* ordered Hf$_{0.5}$Ti$_{0.5}$S$_{2}$ (P$\bar{4}$m2, #115): r2SCAN CBM effective mass 0.21 m_0